First-principles data

Calculations on adsorbed NiCl on NiSi(111) (mixed Ni/Si termination, CH3 precoverage 5.2 nm⁻²) (simulation cell of 1.16 nm² in the surface plane) with rev-vdW-DF2 yield a d(Ni_ads–Si_surf), shortest of 2.22 Å, a shortest Ni_ads–Ni_surf distance of 2.46 Å, a d(Cl_ads–Ni_surf), shortest of 2.49 Å and a length of the Ni–Cl bond in the adsorbed state of 2.20 Å.